Compound  Case  Method  Remark  Result
Pca2₁ Hf₀.₅Zr₀.₅O₂  Hf₁₆Zr₁₆O₆₄ SQS supercell, one configuration, matched to the polar phase's (001) plane at +3% biaxial strain, own lowest-energy orientation  HSE06 on r2SCAN+rVV10 geometries  not checked against measurements  highest filled level relative to the polar Pca21 film's (aligned at the anions) -0.03 eV; lowest empty level relative to the polar Pca21 film's (aligned at the anions) -0.11 eV
Cu_ML/Co(0001) (pseudomorphic)  -  RPBE  the added element's arrangement is assumed  d-band centre of top-layer Cu relative to the Fermi level -2.39 eV
wurtzite GaN with Mg on 16.7% of the cation sites and Hf on 16.7% of the cation sites  stress-free, one quasi-random Ga32Mg8Hf8N48 cell  PBEsol  not checked against measurements  longitudinal sound speed along c at open circuit 6.37 km/s
initially bare Ir(111), after adsorbing 11.8 S per nm²  reaction S(g) → S(surface), 0.76 nm² cell  rev-vdW-DF2//r2SCAN+rVV10  r2SCAN+rVV10 missed its lab check; a rebuilt layer, which a real surface needn't reach  mean reaction energy (from zero up to this coverage) -4.24 eV
InGaZnO₄ (amorphous, low density, 4.75 g/cm³)  O atom (neighbours Zn at 1.84 Å (which has 3 O), Zn at 1.90 Å (4 O), In at 2.07 Å (6 O)), defect-free, melt-quenched sample 3, broadened by 1 eV, energy scale aligned to the experimental peak of ZnO  r2SCAN with half a core hole  such values missed their lab check; a learned potential made the glass  onset of the O K-edge absorption (where the cross-section reaches 0.25 Mb) 531.77 eV; centroid of the O K-edge absorption (over 528 to 548 eV) 538.80 eV; peak energy of the O K-edge absorption (1st of 3 peaks) 533.9 eV; peak energy of the O K-edge absorption (2nd of 3 peaks) 537.9 eV; peak energy of the O K-edge absorption (3rd of 3 peaks) 541.6 eV
an isolated pair of neutral Pt and Pb atoms  lowest electronic state found, spin-unrestricted  scalar-relativistic r2SCAN  -  net number of unpaired spins (1.1 Å apart) 2; net number of unpaired spins (1.2 Å apart) 2; net number of unpaired spins (1.3 Å apart) 2; net number of unpaired spins (1.4 Å apart) 2; net number of unpaired spins (1.5 Å apart) 2; net number of unpaired spins (1.6 Å apart) 0.00
cyclo[C(C(CH₂)(CH₃))CHCHC(CH₂)CHCH]_ad → cyclo[C(C(CH)(CH₃))CHCHC(CH₂)CHCH]_ad + H_ad on the (0001) surface of Ru  -  optB88-vdW//rev-vdW-DF2  the same calculation in rev-vdW-DF2 missed its lab check  activation barrier from the adsorbed reactant 0.54 eV
180-degree domain wall lying in (100) in ferroelectric Pca21 Hf₀.₇₅Zr₀.₂₅O₂  with the tetragonal pattern kept and the polar layers shifted by half a cell, cations ordered with one Zr in each 12-atom cell  PBEsol  not checked against measurements  wall energy 424.1 mJ/m²; barrier for the whole wall to move one step (with oxygen staying in its cation tetrahedron) 7.7 mJ/m²; change in polarization across the wall (with oxygen staying in its cation tetrahedron) 108.8 μC/cm²